DFT results

With r²SCAN, we obtain for Ca₂Cu₉La (space group R-3m, No. 166) an average volume of calcium atoms by Bader partitioning of 13.4 Å3, an average volume of lanthanum atoms by Bader partitioning of 21.3 Å3 and an average volume of copper atoms by Bader partitioning of 16.3 Å3.
With r²SCAN, we obtain for CsF₆NaSn (space group Pbcn, No. 60) an electron effective mass along b of 0.67 m_e, an electron effective mass along a of 0.68 m_e and an electron effective mass along the c axis of 0.70 m_e.
With r²SCAN, we obtain for Fe₂GaZr₂ (space group P4/mbm, No. 127) an orbital-resolved DOS at E_F for Zr 4d (eV⁻¹ per Zr atom) of 0.88, an orbital-resolved DOS at E_F for Fe 3d (eV⁻¹ per Fe atom) of 0.77, an orbital-resolved DOS at E_F for Ga 4s (eV⁻¹ per Ga atom) of 0.020 and an orbital-resolved DOS at E_F for Ga 4p (eV⁻¹ per Ga atom) of 0.39.
With r²SCAN, we obtain for MgPt₃Sb₄Sr₂ (space group P-4m2, No. 115) a number of 5d electrons per platinum atom in filled states of 9.2, an occupied Pt 5d band center relative to the Fermi level of -3.55 eV, a number of 5s electrons per antimony atom in filled states of 1.7, an occupied Sb 5s band center relative to the Fermi level of -9.90 eV, a number of 5p electrons per antimony atom in filled states of 3.9 and an occupied Sb 5p band center relative to the Fermi level of -3.62 eV.
With r²SCAN+rVV10, we obtain for AuBiSe (space group P3m1, No. 156) an intensity reflection coefficient at 450 nm of 75 %, an intensity reflection coefficient at 550 nm of 77 %, an intensity reflection coefficient at 633 nm of 74 % and an intensity reflection coefficient at 650 nm of 75 %.
Calculations on Li2Pb3Cl8 (space group C2/m) with r²SCAN+rVV10 yield a density of states effective mass for electrons of 1.7 m_e, an effective density of states at the conduction band edge at 300 K of 5.5e+19 cm⁻³, a spacing of the two lowest CBs of 0.39 eV, an effective mass (holes) of 1.7 m_e, a hole DOS effective mass of 1.9 m_e and an effective density of states at the valence band edge at 300 K of 6.8e+19 cm⁻³.
Calculations on C₁₄H₁₁Cl₂NO (space group Cc, No. 9) with r²SCAN+rVV10 yield a mean Bader charge on carbon atoms of 0.14 e, a mean Bader charge on hydrogen atoms of 0.10 e, a mean Bader charge on oxygen atoms of -1.25 e, a mean Bader charge on nitrogen atoms of -1.34 e and a mean Bader charge on chlorine atoms of -0.24 e.
Calculations on GdB3O6 (space group C2/c) with r²SCAN yield a B/G of 2.95, a longitudinal sound velocity of 6.31 km s⁻¹, a transverse sound velocity of 3.05 km s⁻¹, a mean acoustic wave velocity of 3.43 km s⁻¹, a Debye temperature of 477 K and a lower limit of lattice thermal conductivity of 1.5 W/m-K.